DFT results

The reaction GeH2* → Ge* + H2(g) (elimination from an adsorbed fragment; the group's H leaves with one of its own H atoms) bridging neighbouring atoms of two dimers in one row (Si and Si) on otherwise bare Si(001)-(2×1) (in-plane supercell area 2.36 nm²) was studied in transition-state theory on rev-vdW-DF2//r2SCAN+rVV10 (remark: not checked against measurements; a state with two lone dangling bonds may have a lower, spin-polarized form), where its log10[k(400 °C)/s⁻¹] equals 2.3, its log10[k(600 °C)/s⁻¹] equals 4.9, its log10[k(800 °C)/s⁻¹] equals 6.6 and its log10[k(1000 °C)/s⁻¹] equals 7.7. A boron substitutional in germanium-I was studied in HSE06 + a hydrogenic model with r2SCAN's band mass (remark: an unsure finite-size correction; spin-orbit coupling matters here, and is left out; this method missed its lab check), where its E(0/−) - E_VBM equals 0.01 eV and its E_CBM - E(0/−) equals 0.75 eV. Experiment gives Ge (diamond, Fd-3m) a defect level above the valence band of 0.01 eV (for B, acceptor). A neutral P atom on Si's site in Cl-passivated Si(001)-(2×1) (in-plane supercell area 2.36 nm²) was studied in r2SCAN+rVV10 (remark: this method missed its lab check), where its segregation energy from the ninth to the sixth atomic layer, negative if favourable equals 0.00 eV and its segregation energy from the ninth atomic layer to the top atomic layer, with that site's Cl gone to the gas as ½ Cl2 (negative if favourable) equals 1.07 eV. Within HSE06 ΔSCF on r2SCAN geometries, an O atom (neighbours Ga at 1.82 Å (which has 4 O), In at 2.12 Å (5 O), In at 2.20 Å (6 O); 3.98 Å from the defect) at interstitial H (charge -1; as H on metal; nearest metals In at 1.8 Å, In at 2.0 Å, In at 2.8 Å, In at 3.0 Å and In at 3.4 Å) in amorphous InGaZnO_x (In/Ga/Zn molar ratio 3/1/2) (remark: not checked against measurements; a learned potential made the glass; usually not the lowest form at this charge; includes a lasting rearrangement of the glass; without the cell's charged background, about 0.2 eV higher per unit of positive charge) is found to have a ΔBE(O 1s) relative to the O mean in the defect-free film of 0.05 eV. Within binary-encounter-Bethe (BEB) theory on Hartree-Fock orbitals with an ωB97M-V threshold, gaseous AlH(NiPr2) (name: (diisopropylamido)hydridoaluminium) (remark: not checked against measurements) is found to have a total ionisation cross section σ_ion for 50 eV electrons of 20.5 Å², a total ionisation cross section σ_ion for 70 eV electrons of 21.5 Å², a total ionisation cross section σ_ion for 100 eV electrons of 20.8 Å², a total ionisation cross section σ_ion for 200 eV electrons of 16.2 Å², a total ionisation cross section σ_ion for 500 eV electrons of 9.41 Å² and a total ionisation cross section σ_ion for 1000 eV electrons of 5.67 Å². a substrate-free Hf₀.₅Zr₀.₅O₂ film 5 cation layers thick, cut parallel to the (010) plane of the non-polar Pbcn crystal (orientation given in the axes of a 4.9 × 5.7 × 5.2 Å cell, Hf planes alternating with Zr planes, both faces clean) was studied in r2SCAN+rVV10 (remark: not checked against measurements), where its E_surf (mean of both faces) equals 1.59 J/m2, its ΔE vs. bulk monoclinic (P21/c) equals 645.1 meV per cation, its polymorph energy of the bulk from which the slab was cut, measured from the monoclinic (P21/c) bulk equals 131.9 meV per cation and its magnitude of the vacuum-level step across the film equals 0.22 eV. Os on Ir's site at the 1/2⟨110⟩ 60° dislocation in Ir (space group Fm-3m) (Burgers vector 1/2⟨110⟩, line along ⟨110⟩, glide plane (111), one defect per 8.1 Å of line) was studied in DFT-PBEsol (remark: the same calculation in r2SCAN missed its lab check in other metals), where its defect–dislocation interaction energy, with attraction counted as positive equals 0.03 eV. A Ga atom (bonded to 5 O; 3.78 Å from the defect) at an O vacancy (charge 0; the missing O was bonded to 1 In and 2 Ga; nearest metals Ga at 1.5 Å, Ga at 1.6 Å, In at 2.3 Å, In at 3.5 Å and Ga at 3.6 Å) in amorphous InGaO_x (In/Ga = 1/1) was studied in DFT-r2SCAN (remark: not checked against measurements; a learned potential made the glass; includes a lasting rearrangement of the glass; with the core hole its sign may differ), where its initial-state ΔBE(Ga 1s) vs. the Ga mean in the defect-free film equals -0.24 eV and its Ga 1s binding energy shift in the initial-state approximation, relative to the same atom without the defect equals -0.06 eV. A C atom (bonded to 2 H and 2 C; one of 2 alike) of gaseous (benzene)(1,3-cyclohexadiene)ruthenium (Ru(C6H6)(chd)) (free gas-phase molecule) was studied in r2SCAN+rVV10, where its minimum C–H bond length equals 1.09 angstrom, its longest C–H bond equals 1.10 angstrom, its smallest bond length d(C–C) equals 1.52 angstrom and its largest bond length d(C–C) equals 1.53 angstrom. Within r2SCAN+rVV10, the reaction [C2H3O2]* + HfCp2Cl2 → Cl* + [C2H3O2]Hf(C5H5)2Cl* (HfCp2Cl2 = dichlorobis(cyclopentadienyl)hafnium) at a full inhibitor layer of acetic acid (bound by AcOH → C2H3O2* + ½ H2; 7.6 per nm²), less one molecule per cell, on bare Ru(0001) (1.57 nm² cell) (remark: not checked against measurements) is found to have a ΔE, separated reactants → adsorbed products of -0.99 eV. Within r2SCAN + T-matrix and Boltzmann transport, Cl on As's site in zinc-blende InAs (space group F-43m) (charge +2, no free-carrier scattering, 1e20 defects/cm³) (remark: this method missed its lab check on dopants that give free carriers; the defect's scattering is probably a little low; the host's gap nearly or wholly closes in this functional) is found to have a mean phonon-defect scattering rate τ⁻¹ at a frequency of 0.5 THz of 0.32 ns⁻¹, a mean phonon-defect scattering rate τ⁻¹ at a frequency of 1 THz of 14 ns⁻¹, a mean phonon-defect scattering rate τ⁻¹ at a frequency of 1.5 THz of 52 ns⁻¹ and a mean phonon-defect scattering rate τ⁻¹ at a frequency of 2 THz of 43 ns⁻¹. Within RPBE, the bcc W(110) / D022 Al3Ti(112) junction (listed from the bottom up, matched at 12:3 surface cells, strained by up to 1.1%, close-packed rows parallel) (remark: the same calculation in r2SCAN missed its lab check; an idealized interface) is found to have a work of adhesion between lower tungsten and upper Al₃Ti of 3.85 J/m2. Within r2SCAN+rVV10, polar orthorhombic (Pca21) HfO2 with Gd on 6.25% of the cation sites and compensating vacancies on 1.56% of the O sites ((111) film at +3% biaxial strain, one quasi-random Hf30Gd2O63 cell, single domain, axis 1 the long one and 3 along the polarization as counted from fluorite) (remark: not checked against measurements) is found to have an elastic stiffness coefficient c44 (Voigt notation) of 78 GPa, an elastic stiffness coefficient c55 (Voigt notation) of 31 GPa and an elastic stiffness coefficient c66 (Voigt notation) of 84 GPa. Within RPBE, a 4-atom Rh cluster on bare TiN(100) (lowest form found, unreacted with the surface) (remark: the same calculation in r2SCAN+rVV10 missed its lab check) is found to have an Eb/n relative to isolated adatoms (positive = attractive) of 0.52 eV, an energy cost of splitting off one atom as an isolated adatom of 0.94 eV, an E/atom above the bulk metal of 1.24 eV, an average binding energy per atom of the supported cluster, free-atom reference (positive = bound) of 3.75 eV and an energy cost of dividing into two surface-bound clusters with 2 and 2 atoms of 1.08 eV. the gas-phase ion-pair formation e⁻ + AlH(NEt2) → AlH⁻ + NEt2⁺ (rearranged) + e⁻ was studied in PBE0-D3(BJ)//ωB97X-D3(BJ) (remark: not checked against measurements), where its thermochemical onset at 0 K equals 7.31 eV. gaseous GaMe2(OPh)⁻ (doublet, anion of: dimethyl(phenoxo)gallium) was studied in ωB97X-D3(BJ), where its ZPVE equals 4.480 eV. An ordered monolayer of the amine C12H27N (R-NH2 → RNH2*, R = dodecyl) on bare monoclinic WO3(001) (1.84 molecules per nm², 1 per cell) was studied in rev-vdW-DF2 (remark: this kind of calculation missed its lab check; such tilts were far too large), where its inclination of the molecular tails to the surface normal equals 70 degrees. Within r2SCAN-D4//PBE0-D3(BJ), the gas-phase reaction Ta(SiH3)Cl4 → TaCl4 + SiH3 (remark: not checked against measurements) is found to have a bond dissociation enthalpy, ΔH_298 of 176.7 kJ/mol. the gas-phase dissociative electron attachment e⁻ + GaMe2(vinyl) → GaMe(vinyl) + CH3⁻ was studied in CCSD(T)//ωB97X-D3(BJ) (remark: not checked against measurements), where its thermochemical onset at 0 K equals 3.25 eV. Within r2SCAN+rVV10, the reaction As (second layer) + Si (top layer) → As (top layer) + Si (second layer) (direct exchange between the top two layers; the two bonded atoms swap places directly, with no adatom or vacancy to help) on adsorbate-free Si(001)-(2×1) strained biaxially by +1.5% in the surface plane (in-plane supercell area 2.44 nm²) (remark: not checked against measurements; a bare dimer is flat rather than buckled in some state; its electronic state is in doubt; on this stretched face a flat dimer may be lower) is found to have an Ea of 1.12 eV and a reverse reaction barrier of 2.04 eV. The reaction Si-OH + HCl → Si-Cl + H2O of one molecule with one Si-OH bond in a-SiO₂ (1 OH per 6 Si, Si₃₆O₇₅H₆ supercell) (single typical site, bond length 1.62 Å, target Si coordination: 4 O, leaving O coordination: 1 H and 1 Si, angle to the bond at O: 114°) was studied in rev-vdW-DF2 on r2SCAN+rVV10 geometries (remark: not checked against measurements; the glass is a bond-switching model), where its energy of the pre-reaction complex relative to the gas-phase molecule and the bare glass equals -0.45 eV. Within PBE0-D3(BJ)//ωB97X-D3(BJ), the gas-phase dissociative ionization e⁻ + Al(CF3)3 → Al(CF3)2 + CF3⁺ + 2 e⁻ (remark: not checked against measurements) is found to have a thermochemical onset at 0 K of 12.05 eV. Within DFT-r2SCAN, Ru at the Σ19 (116)[1-10] symmetric tilt grain boundary in bcc Mo (substituting for Mo 1.9 Å from the boundary plane, one solute atom per 0.61 nm²) (remark: this method missed its lab check) is found to have an E_seg relative to a substitutional site in bulk Mo (negative if bound) of -0.67 eV. The reaction Si-H + HF → Si-F + H2 of one molecule with one Si-H bond in non-crystalline SiCN hydrogenated to 39 at.% H (cell formula Si₃₆N₂₂C₂₈H₅₄) (at a 1.5 Å scissile bond chosen as representative, where the attacked silicon has 1 H, 1 N and 2 C ligands and the leaving hydrogen binds 1 Si) was studied in r2SCAN+rVV10 (remark: barely checked against measurements; the glass is a bond-switching model; probably about 0.2 eV too low, to judge by coupled cluster on molecules), where its energy of the transition state with respect to the separated reactants (free molecule and glass) equals 1.04 eV and its ΔE‡ relative to the molecule's lowest minimum beside the bond equals 1.44 eV.